Simulation summary

We ran r²SCAN+U+rVV10 on CrTiF7 (C2221, No. 20) and found that its density ρ is 3.72 g/cm3.

As measured, In(OH)3 (Im-3) has a formation enthalpy of -895 kJ/mol (298 K). When In(OH)3 (R-3) is calculated with r²SCAN+rVV10, the ΔHf is -1.41 eV/atom.

When the (105) surface plane of SmGdCrNiSi4 (Pmmn, No. 59) is calculated with r2SCAN, the surface formation energy is 1.43 J/m2.

We ran r2SCAN on Ga7Al4As11 (R3m, No. 160) and found that its net magnetic moment μ is 0.00 Bohr magnetons per atom.